DFT results

At the DFT-r2SCAN level, Y3TaO7 (Cmcm) shows a bulk modulus of 173 GPa.
According to r2SCAN+U, Ca5VO6 (C2/m) has a bulk modulus of 125 GPa.
According to r2SCAN+rVV10, Bi2MgTe4 (R-3m) has a bulk modulus of 31 GPa.
According to DFT-r2SCAN, Zr2MoO4(PO4)2 (Pbcn) has a bulk modulus of 67 GPa.
According to DFT-r2SCAN, VGe2 (I4/mmm) has a bulk modulus of 145 GPa.
According to r2SCAN+rVV10, Cs2PaSeI5 (I4mm) has a bulk modulus of 14 GPa.
According to r2SCAN+U, Cs2V3O8 (P4bm) has a bulk modulus of 43 GPa.
At the DFT-r2SCAN level, Ba3Si6O9N4 (P3) shows a bulk modulus of 93 GPa.
At the r2SCAN+rVV10 level, In2Te (P-3m1) shows a bulk modulus of 31 GPa.
At the r2SCAN+rVV10 level, CdGaSbS (R3m) shows a bulk modulus of 58 GPa.
At the DFT-r2SCAN level, Pd6Ag2P (Fm-3m) shows a bulk modulus of 149 GPa.
According to DFT-r2SCAN, Rh2PtSb (P4/mmm) has a bulk modulus of 224 GPa.
At the DFT-r2SCAN level, CaY2CBi (P4/mmm) shows a bulk modulus of 69 GPa.
According to DFT-r2SCAN, YCr2Si2C (P4/mmm) has a bulk modulus of 155 GPa.
At the DFT-r2SCAN level, Mg3Zn2Ga4 (C2/m) shows a bulk modulus of 62 GPa.
According to DFT-r2SCAN, KY(CO3)2 (C2/c) has a bulk modulus of 62 GPa.
At the r2SCAN+rVV10 level, Ag2ZnSiTe4 (I-4) shows a bulk modulus of 50 GPa.
According to DFT-r2SCAN, HgAu2F8 (P4/mcc) has a bulk modulus of 24 GPa.
At the DFT-r2SCAN level, Zr10Bi7 (P-31m) shows a bulk modulus of 103 GPa.
According to DFT-r2SCAN, TlAlF4 (P4/mmm) has a bulk modulus of 69 GPa.
At the DFT-r2SCAN level, V2CuAl (P21/m) shows a bulk modulus of 161 GPa.
At the r2SCAN+rVV10 level, Y2Se2S (Immm) shows a bulk modulus of 51 GPa.
According to r2SCAN+rVV10, La2Pd2Se (R-3m) has a bulk modulus of 76 GPa.
According to DFT-r2SCAN, V4WRu5 (P4/mmm) has a bulk modulus of 272 GPa.